Simulation summary

monoclinic Lu<sub>2</sub>TiCo<sub>3</sub> (space group P2/m, No. 10) | DFT-r2SCAN (remark: doubtful) | net spin moment: 0.3 μ_B/atom
In3AlAs2Sb2 (space group P3m1), at 4 GPa | MACE-MPA-0+D3(BJ) (machine-learned potential) | V/N: 28 Å³ per atom
tetragonal Ti<sub>3</sub>AuZn<sub>2</sub> (space group P4mm, No. 99) | DFT-PBEsol | elastic modulus C<sub>33</sub>: 153.8 GPa | elastic modulus C<sub>44</sub>: 96.48 GPa | direction-averaged ω<sub>p</sub>: 2.369 eV | intraband plasma frequency ω<sub>p</sub> (E ∥ ab): 2.865 eV | Drude plasma energy ħω_p along the c axis: 0.649 eV | ρ<sub>0λ</sub> averaged over transport directions: 24.07 10⁻¹⁶ Ω m²
trigonal BaZrWO<sub>6</sub> (space group P312, No. 149) | r2SCAN+rVV10 | direction-averaged hole mass m<sub>h</sub> (harmonic mean): 1.133 m0
trigonal NbWSSe<sub>3</sub> (space group P3m1, No. 156), pressure: 4 GPa | rVV10 | V/N: 20 Å³ per atom
trigonal Y<sub>3</sub>As<sub>2</sub>Bi (space group P-3m1, No. 164), -1.6% equibiaxial strain in (0001) | DFT-PBEsol | lowest Γ-point phonon frequency excluding acoustic modes (imaginary reported as negative): 83.26 cm⁻¹
tetragonal Nb<sub>2</sub>PtAu (space group I4/mmm, No. 139) | DFT-HSE06 | formation enthalpy: -0.4 eV per atom
monoclinic In<sub>4</sub>N<sub>3</sub>P (space group Pm, No. 6) | DFT-r2SCAN | d<sub>avg</sub> (In site to first-shell neighbours): 2.207 Å
tetragonal Mg<sub>2</sub>Sc<sub>2</sub>Au<sub>3</sub>Zn (space group P-4m2, No. 115) | DFT-PBEsol | intrinsic resistivity at 300 K: 18 uOhm cm
rhombohedral ZnPbF<sub>6</sub> (space group R-3, No. 148), uniaxial strain ∥ [1-100]: +2% | PBE0+SOC (remark: without LO-TO splitting) | ω<sub>max</sub>(Γ): 587 cm⁻¹
orthorhombic LaGaO<sub>3</sub>, +1.5% equibiaxial strain in (001) | DFT-PBEsol | calculated band gap: 3.5 eV [measured: unstrained LaGaO3 (orthorhombic perovskite, Pnma): band gap 4.4 eV]
tetragonal SrAg<sub>2</sub>SiSe<sub>4</sub> (space group I-42m, No. 121) | DFT-PBEsol | V/N: 24 Å³ per atom